formula  symmetry  method  remark  energy of mixing from Sr2Ni2GeSi and Sr2Cu2GeSi in the P4mm structure [meV/atom]
Sr₂CuNiGeSi  Pmm2  MACE-MPA-0 (machine-learned potential)  doubtful: it relaxed to a cell whose proportions differ from the given one's by over 8%  16.12